Simulation summary

| Compound | Case | Theory | Remark | Quadrupole coupling C_Q of ¹⁷O [MHz] | Field-gradient asymmetry η |
|---|---|---|---|---|---|
| amorphous InGaZnO4 of low density (5.53 g/cm³) | O atom (bonded to 2 Ga and 1 Zn; 3.72 Å from the defect) at an O vacancy holding two H (charge +2; as one H on metal and a hydroxyl; the missing O was bonded to 2 In and 1 Zn; nearest metals In at 2.1 Å, In at 2.1 Å, Zn at 2.6 Å, Zn at 3.6 Å and Zn at 3.6 Å) | DFT (r2SCAN) | such values missed their lab check; a learned potential made the glass | 5.26 | 0.64 |